1. monoclinic HfO2 in P21/c, interstitial Rh, net spin 1 μB at charge +4 and 0 μB at charge +3: DFT (r2SCAN) (remark: an unsure charge correction; one charge would lose its carrier to a band; the host also self-traps holes; such energies were too low in their lab check) vertical excitation energy from the VBM to the defect level, initial charge state +4 0.49 eV
2. amorphous Al₂O₃ surface bearing 7.2 OH groups per nm², reaction O-H* + SiPh(OMe)3 → O-SiPh(OMe)2* + MeOH (SiPh(OMe)3 = trimethoxy(phenyl)silane), 2.22 nm² surface unit cell, gas-phase pressure of 10 Pa: transition-state theory on r2SCAN+rVV10 (remark: this method missed its lab check on sticking probabilities; a higher saddle may lie on the way; a lower path may exist; an unconfirmed saddle; one patch of a glass that a learned potential made; the saddle may be that of another motion; the slab has a lower form; with estimated vibrations) log10(net TOF / s⁻¹) at 150 °C, without competing reactions 4.3, log10(net TOF / s⁻¹) at 250 °C, without competing reactions 4.2, log10(net TOF / s⁻¹) at 350 °C, without competing reactions 4.2, log10(net TOF / s⁻¹) at 450 °C, without competing reactions 4.0
3. 180° DW on (10-10) in wurtzite-type Al₀.₅₈₃Ga₀.₄₁₇N, zigzag IDB*, single disorder realization, 216 sites: r2SCAN+rVV10 average bond length of Al in the domain interior 1.891 Å, average bond length of Ga in the domain interior 1.943 Å, l_av(Al), domain wall 1.886 Å, l_av(Ga), domain wall 1.936 Å
4. bare (100)-oriented silicon surface with asymmetric dimers in a primitive (2×2) pattern, Al atom (in AlCl2; bonded to 2 Cl, and to Si of the surface) of reacted AlMeCl2 (split into AlCl2 (on Si) and CH3 (on Si)), adsorbate coverage of 0.85 per nm²: HSE06 ΔSCF on r2SCAN+rVV10 geometries (remark: its lab check passed, but had no case like this; its calibration, in a metal, may not carry over; other products may be lower) Al 2p3/2 binding energy (referenced to the vacuum level of the adsorbate-free surface, calibrated to one measured line) 79.79 eV
5. amorphous InGaZnO4 of low density (4.75 g/cm³), Zn atom (bonded to 3 O and 1 H; to 4 O without the defect; 1.63 Å from the defect) at an O vacancy holding one H (charge -1; as H on metal; the missing O was bonded to 1 In, 1 Ga and 1 Zn; nearest metals Zn at 1.6 Å, Ga at 2.0 Å, In at 2.5 Å, Ga at 3.2 Å and Zn at 3.7 Å): LAK on r2SCAN geometries (remark: such values missed their lab check; a learned potential made the glass; metals trap two of the electrons, and in HSE06 such forms are almost never as stable as charge +1) nuclear quadrupole coupling constant C_Q of ⁶⁷Zn -20.3 MHz
6. Mo(CO)₂(ads) → Mo(CO)(ads) + CO(ads) on Mo(111): r2SCAN+rVV10//rev-vdW-DF2 (remark: this method puts whole depositions too far uphill) reaction energy E_rxn, non-interacting separate adsorbates 0.08 eV
7. 4H-SiC, Cl on the C site (ClC), polytype 4H, h site of the C sublattice, defect charge +3: PBEsol (partly with r2SCAN force constants) + T-matrix (remark: not checked against measurements; the defect's scattering is probably a little low; a weak resonance can come from the cell's size; from a small supercell, whose images affect the defect strongly) resonance frequency for phonon scattering 6.2 THz
8. P-doped silica glass (PSG, atomic P/Si = 1/8, Si₃₂P₄O₇₄ supercell), reaction P-O + NH3 → P-NH2 + H-O of one molecule with one P-O bond, single 1.58 Å bond picked for low TS energy, attacked P 4-fold coordinated by O, leaving O 2-fold coordinated by P, bond angle at that O 132°: r2SCAN+rVV10 (remark: the glass is a bond-switching model; rough, as the saddle's unstable mode wasn't resolved) change in zero-point energy from the isolated gas molecule and empty glass to the transition state 0.14 eV
9. aqueous C5H8NO4⁻, singlet, protonated at amine N; ligand, in any protonation state: L-glutamate: ωB97M-V/SMD//B3LYP-D4 with no outer waters most negative IAO atomic charge among the donor atoms -0.76 e, most positive IAO partial charge among the hydrogen atoms 0.368 e
10. reaction Ti(N(CH3)2)CpN* → TiCpN* + N(CH3)2* on N/Ti-terminated TiN(100): harmonic transition-state theory on optB88-vdW//rev-vdW-DF2 (remark: the same calculation in rev-vdW-DF2 missed its lab check on barriers) log10(k_1/s⁻¹), forward step, T = 200 °C -4.5, log10(k_1/s⁻¹), forward step, T = 300 °C -1.4, log10(k_1/s⁻¹), forward step, T = 400 °C 0.8, log10 of the site-normalized backward rate constant in s⁻¹ at unit coverages, 300 °C 8.3
11. FeB-type HfSi: RPBE (remark: not checked against measurements) EPC constant λ 0.153, transport e-ph coupling strength in the a direction, λ_tr,a 0.152, λ_tr along the b axis 0.155, transport electron-phonon coupling strength λ_tr for current along c 0.147, logarithmically averaged phonon energy ħω_log 19.4 meV
12. methylated amorphous SiO2 (a model of SiOCH), with 2.8 Si-CH3 and 1.4 OH per nm², bis(acetylacetonato)dicarbonylruthenium adsorbed on a full inhibitor layer of (dimethylamino)trimethylsilane (bound by SiMe3(NMe2) + H* → SiC3H9* + C2H7N; 0.7 per nm²), 1.45 nm² cell, gas at 10 Pa: transition-state theory on ωB97M-V//r2SCAN+rVV10 (remark: not checked against measurements; one patch of a glass that a learned potential made; the slab may have a lower form; with estimated vibrations) log10 of the equilibrium site occupancy (fraction of sites) by the intact molecule at 250 °C, neglecting reactions -5.6
13. gaseous GaCl2(NEt2): PBE0-D3(BJ) d(Ga-Cl), centre to ligand 2.120 Å, d(Ga-N), centre to ligand 1.786 Å, intrinsic atomic orbital charge on the central Ga 0.84 e, central-atom Ga charge from Bader charge analysis 1.61 e
14. Au substituting for Ta in amorphous Ta₅₀C₂₅N₂₅, arithmetic mean over sites: DFT (r2SCAN) (remark: a learned potential made the glass) Au Bader charge -0.46 e, atomic volume of Au from Bader analysis 19.6 Å^3, local magnetic moment of Au 0.0 Bohr magnetons, d_min(Au–X), X = any neighbouring atom 2.22 Å
15. isolated neutral P–Ti diatomic system, spin-polarized (unrestricted), lowest state found: scalar-relativistic Hartree-Fock (remark: unlike r2SCAN's) number of excess majority-spin electrons at a distance of 0.4 Å 3, number of excess majority-spin electrons at a distance of 0.45 Å 3, number of excess majority-spin electrons at a distance of 0.5 Å 3, number of excess majority-spin electrons at a distance of 0.6 Å 3, number of excess majority-spin electrons at a distance of 0.7 Å 5, number of excess majority-spin electrons at a distance of 0.8 Å 5
16. MoF₅ on (110)-oriented tetragonal MoSi₂ with a mixed Mo/Si terminating layer: detailed balance with unit sticking on rev-vdW-DF2 (remark: this method missed its lab check on binding energies) log10 k_des (s⁻¹) at 200 °C -17.8, log10 k_des (s⁻¹) at 300 °C -11.4, log10 k_des (s⁻¹) at 400 °C -7.0